Simulation summary

| Formula | Symmetry | System | Method | Remark | AFS (sum of spin-up and spin-down) [Å⁻²] | vF (Fermi-surface average) [×10⁵ m/s] | DOS at EF [states/(eV atom)] |
|---|---|---|---|---|---|---|---|
| Ni2ZrAl | Fm-3m | - | r²SCAN | not checked against measurements; the lattice has imaginary phonons at 295 K in one or more functionals | 32.2 | 3.98 | 0.768 |
| Li2Pd | P6/mmm | - | TASK | not checked against measurements; the lattice has imaginary phonons at 295 K in one or more functionals | 23.7 | 10.7 | 0.200 |
| cubic PdSc | Pm-3m | - | TASK | not checked against measurements | 38.9 | 7.98 | 0.556 |
| tetragonal Mo3B2 | P4/mbm | - | r2SCAN+SOC | not checked against measurements | 33.9 | 6.00 | 0.452 |
| rhombohedral Ni3Mg2P | R-3m | - | HSE06 | not checked against measurements | 27.9 | 6.75 | 0.399 |
| AuGa2 | Fm-3m | - | RPBE | not checked against measurements | 29.2 | 11.6 | 0.335 |
| B33 AlZr | - | - | HSE06 | not checked against measurements | 23.1 | 6.38 | 0.469 |
| tetragonal W5Si3 | I4/mcm | - | TASK | not checked against measurements | 19.0 | 4.62 | 0.411 |
| orthorhombic PdY | Cmcm | - | RPBE | not checked against measurements | 23.8 | 5.39 | 0.685 |
| orthorhombic Al3Ni5 | Cmmm | axes labelled so that a is shorter than b | LAK | not checked against measurements | 24.0 | 4.23 | 0.465 |
| L12-ordered Au3Cu | - | - | RPBE | not checked against measurements | 29.7 | 11.0 | 0.308 |
| L12 Ag3Mg | - | - | RPBE | not checked against measurements | 34.3 | 13.3 | 0.304 |
| Heusler Pd2HfAl | Fm-3m | - | HSE06 | not checked against measurements; the lattice has imaginary phonons at 295 K in one or more functionals | 26.2 | 6.19 | 0.457 |
| tetragonal RhTi2 | I4/mmm | - | r2SCAN+SOC | not checked against measurements | 20.4 | 4.88 | 0.396 |
| CsCl-type RuSi | Pm-3m | - | LAK | not checked against measurements | 17.6 | 12.1 | 0.115 |
| L12 Pt3Ag | Pm-3m | - | HSE06 | not checked against measurements | 42.2 | 7.57 | 0.688 |